Computed values

| Crystal | Space group | Functional | Magnetization M [μ_B/atom] |
|---|---|---|---|
| Mg3ZnO4 | P6_3mc | HSE06 hybrid DFT | 0.00 |
| Y2CdSe4 | Pnma | r2SCAN+rVV10 | 0.00 |
| PbBe3ScAlO7 | Cmc2_1 | r2SCAN meta-GGA | 0.00 |
| Ni2Ga3 | P-4c2 | r2SCAN meta-GGA | 0.00 |